DFT results

## orthorhombic CoNiSi (#62), Mo$_\text{Co}$, 12.5% Mo doping
DFT-r2SCAN results
DOS near E$_{F}$ (about ±0.4 eV): 0.802 states/eV per atom

## Ag5F6 (C2/m)
DFT-PBEsol results
DOS near E$_{F}$ (about ±0.4 eV): 0.467 states/eV per atom